Calculated properties

| formula | system | method | remark | Em^SIA along [22-1] for Si [eV] |
|---|---|---|---|---|
| Si self-diffusion along the Σ9 (114)[1-10] symmetric tilt grain boundary in diamond-cubic Si | charge state of the defect: 0 | DFT-PBEsol | not checked against measurements; a filled level lies in the conduction band, so the defect's own charge may not be the cell's | 0.83 |